{"formula": "Mg2Pd7CdB2", "sg": "No. 65", "xc": "r²SCAN", "shear modulus [GPa]": 37, "Young modulus [GPa]": 102}
{"formula": "W2CrZn3Al6", "sg": "No. 11", "xc": "r2SCAN+rVV10", "maximum magnetic moment on an individual atom [Bohr magnetons]": 2.49, "magnetization [T]": 0.00, "absolute DOS spin polarization at EF [%]": 0.00, "energy of the lowest non-ferromagnetic order relative to the ferromagnetic state [meV per magnetic atom]": -42}
{"formula": "FeCoB8(111) slab", "sg": "No. 31", "xc": "r²SCAN", "specific surface energy [J m⁻²]": 2.04}
{"formula": "Ba8Ni3Ta4O24", "sg": "No. 166", "xc": "r2SCAN+U", "calculated density [g/cm3]": 7.17}
{"formula": "Ti2P3(0001) slab", "sg": "No. 194", "xc": "r²SCAN", "WF [eV]": 5.81}
{"formula": "Hf3Zn3N", "sg": "No. 227", "xc": "r2SCAN+rVV10", "B0 [GPa]": 155}
{"formula": "FeRuGa6(201) slab", "sg": "No. 65", "case": "spin polarization neglected", "xc": "r²SCAN", "specific surface energy [J m⁻²]": 1.42}
{"formula": "divanadium trisulfide(10-1) slab", "sg": "No. 11", "xc": "r²SCAN", "remark": "on (10−1), C next to V, H to S", "r2SCAN activation energy for dissociation of adsorbed CH4 [eV]": 2.14, "Ea(CH4(g) dissociative adsorption, r2SCAN) [eV]": 2.06, "dissociative chemisorption energy of CH4 with fragments on neighbouring sites at the r²SCAN level [eV]": 1.56, "transition-state (TS) energy for CH4 splitting at the r2SCAN level [eV]": 2.06}
{"formula": "Sc2VO5(010) slab", "sg": "No. 11", "case": "on: anion", "xc": "r2SCAN+U", "energy of adsorption Ead of H bound to an anion [eV]": -0.35}
{"formula": "Mg3In3Bi", "sg": "No. 65", "xc": "r2SCAN+rVV10", "calculated density [g/cm3]": 6.07, "energy above the convex hull of competing phases [meV per atom]": 67, "E_coh per atom [eV per atom]": 2.39, "Fermi-level density of states [per eV per atom]": 0.37}
{"formula": "KNaTiGeO5", "sg": "No. 129", "xc": "r²SCAN", "B0 [GPa]": 90}
{"formula": "Ca2CoNi3Si4", "sg": "No. 115", "xc": "r²SCAN", "calculated density [g/cm3]": 4.70, "energy above the convex hull of competing phases [meV per atom]": -1, "E_coh per atom [eV per atom]": 4.77, "Fermi-level density of states [per eV per atom]": 0.48}